{"formula": "CuBS2 (101) [I-42d] deposited on InNbO4 (010) [P2/c]", "xc": "r²SCAN+rVV10", "separation work [J m-2]": 0.90, "shortest interatomic distance across the interface [Å]": 1.93, "interface dipole [eV]": 0.28}
{"formula": "P-421c Pd4Se(100) on P-4m2 AlGaAs2(100) [zincblende (110)]", "xc": "r²SCAN+rVV10 with HSE06 band edges", "remark": "this method failed a lab check: a barrier's change between two metals on one substrate", "Φ_Bn [eV]": 1.06, "Φ_Bp [eV]": 0.69}
{"formula": "NiGe on BeTe(110)", "xc": "r²SCAN", "specific interfacial energy [J m-2]": 1.39}
{"formula": "monolayer PtSe2 on Fe(110)", "xc": "r²SCAN+rVV10 with HSE06 band edges", "remark": "this method failed a lab check: a barrier's change between two contacts, against spectra", "Φ_Bn [eV]": 1.146, "Φ_Bp [eV]": 0.595}
{"formula": "AgMg(110) on SiC(110) (zinc blende structure)", "xc": "r²SCAN+rVV10", "interfacial separation [Å]": 1.97}
{"formula": "MgY/GaN (10-10) metal-semiconductor junction", "xc": "r²SCAN with HSE06 band edges", "remark": "this method failed its lab check", "Φ_Bn [eV]": 1.09, "Φ_Bp [eV]": 2.06}
{"formula": "P42/n Nb3Si(110) on P21 Te2O5(001)", "xc": "r²SCAN+rVV10 with HSE06 band edges", "remark": "this method failed a lab check: a barrier's change between two metals on one substrate", "Φ_Bn [eV]": 0.49, "Φ_Bp [eV]": 2.85}
{"formula": "Cr3Si on Si(111), with segregated H", "xc": "r²SCAN", "specific interfacial energy [J m-2]": 1.48}
{"formula": "Ta3Sn on GaP(001)", "xc": "r²SCAN", "specific interfacial energy [J m-2]": 0.67}
{"formula": "interface of In0.4375Ga0.5625As0.5P0.5 with Al0.9375In0.0625As on a (001) InP substrate", "xc": "HSE06+SOC", "band offset CBM(In0.0625Al0.9375As) − CBM(In0.4375Ga0.5625As0.5P0.5) [eV]": 0.410, "band offset VBM(In0.4375Ga0.5625As0.5P0.5) − VBM(In0.0625Al0.9375As) [eV]": 0.267, "theoretical bandgap of In0.4375Ga0.5625As0.5P0.5 [eV]": 0.983, "theoretical bandgap of Al0.9375In0.0625As [eV]": 1.660}
{"formula": "WTe2 (001) [Pmn2_1] deposited on BeO (10-10) [P6_3mc]", "xc": "r²SCAN+rVV10", "shortest interatomic distance across the interface [Å]": 3.12, "interface dipole [eV]": -0.10}
{"formula": "monolayer SnO/Ca2N", "xc": "r²SCAN+rVV10 with HSE06 band edges", "remark": "the sheet didn't stay whole; this method failed a lab check: a barrier's change between two contacts, against spectra", "Φ_Bn [eV]": 1.612, "Φ_Bp [eV]": 2.376}
{"formula": "GaN covered by P0.7Lu0.3O2.2", "xc": "r²SCAN with hybrid band edges", "remark": "a learned potential made the glass", "hole injection barrier [eV]": 1.796}
{"formula": "Si in place of Ga at the interface of Al(001) on GaAs(001), ending in As", "case": "1.56×10¹⁴ per cm²", "xc": "r²SCAN", "remark": "the Fermi level reaches a band edge; an idealized interface; this method failed its lab check on Si and Ge", "n-SBH shift relative to the undoped interface [eV]": -0.49}
{"formula": "NbGa3 (112) [I4/mmm] deposited on HfZrO4 (001) [P-1] [baddeleyite (001)]", "xc": "r²SCAN+rVV10", "shortest interatomic distance across the interface [Å]": 2.10, "interface dipole [eV]": -0.04}
{"formula": "P in place of Si at the interface of NiSi2(111) on Si(111), type A", "case": "0.49×10¹⁴ per cm²", "xc": "r²SCAN", "remark": "the Fermi level reaches a band edge; an idealized interface; this method failed its lab check", "n-SBH shift relative to the undoped interface [eV]": -0.15}
{"formula": "Pt2Si (112) [I4/mmm] deposited on TlCl (100) [Pm-3m]", "xc": "r²SCAN+rVV10", "remark": "this method failed a lab check: work of separation", "separation work [J m-2]": 0.70}
{"formula": "Hf2Si (101) [I4/mcm] deposited on BiF3 (010) [Pnma]", "xc": "r²SCAN+rVV10", "shortest interatomic distance across the interface [Å]": 1.95, "interface dipole [eV]": -2.25}
{"formula": "LaC2/4H-SiC (0001) metal-semiconductor junction", "xc": "r²SCAN", "specific interfacial energy [J m-2]": 1.76}
{"formula": "F-43m AlP(110) on P-3m1 MgBr2(0001)", "xc": "r²SCAN+rVV10 with HSE06 band edges", "band offset VBM(AlP) − VBM(MgBr2) [eV]": 1.70, "band offset CBM(AlP) − CBM(MgBr2) [eV]": -1.49}
{"formula": "SiGe covered by HfSiO4", "xc": "r²SCAN with hybrid band edges", "remark": "a learned potential made the glass; this method failed its lab check", "electron injection barrier [eV]": 2.623, "hole injection barrier [eV]": 4.057}
{"formula": "LaC2/InGaP2 (001) metal-semiconductor junction", "xc": "r²SCAN with HSE06 band edges", "remark": "this method failed its lab check", "Φ_Bn [eV]": 0.50, "Φ_Bp [eV]": 1.23}
{"formula": "TaB2 (10-12) [P6/mmm] deposited on PbSe (100) [Fm-3m]", "xc": "r²SCAN+rVV10", "remark": "this method failed a lab check: work of separation", "separation work [J m-2]": 2.15}
{"formula": "AlAs0.875Sb0.125/Si0.03125Ge0.96875 on Ge(110)", "xc": "HSE06+SOC", "band offset VBM(AlAs0.875Sb0.125) − VBM(Si0.03125Ge0.96875) [eV]": -0.941, "theoretical bandgap of AlAs0.875Sb0.125 [eV]": 1.596, "theoretical bandgap of Si0.03125Ge0.96875 [eV]": 0.724}